Simulation summary

Calculations on a single Ir adatom on 2 ML pseudomorphic Cu/Ir(111) with DFT (PBEsol) (remark: the same calculation in r2SCAN+rVV10 missed its lab check on metal adatoms; the adatom is metastable, as it's lower once it enters or rearranges the surface; it's partly embedded in the top layer; the added element's arrangement is assumed) yield an adsorption energy from the free atom (negative if bound) of -5.749 eV.
With ωB97X-D3(BJ), we obtain for gaseous Ti(allyl)Cl3⁺ (doublet, rearranged, cation of: (allyl)trichlorotitanium) a Hirshfeld charge on the Ti atom of 0.48 e, a least positive Hirshfeld charge on one Cl atom of -0.08 e, a most positive Hirshfeld charge on one Cl atom of 0.19 e, a Hirshfeld spin population on the Ti atom of 0.91, a lowest Hirshfeld spin population on one Cl atom of 0.00 and a highest Hirshfeld spin population on one Cl atom of 0.02.
With HISS, we obtain for chlorine incorporated in place of oxygen in an amorphous oxide of In, Ga and Zn in the atomic ratio 4:1:1 (averaged over sites, EF = CBM, ½Cl2 and ½O2 references) (remark: a learned potential made the glass; not checked against measurements; some sites trap no further electrons) a formation energy (charge +1) of 2.12 eV.
With hybrid DFT (HSE06), we obtain for interstitial Si in C (space group Fd-3m) (remark: a lower state may be missing; this method missed its lab check) a highest stable charge of 1 e.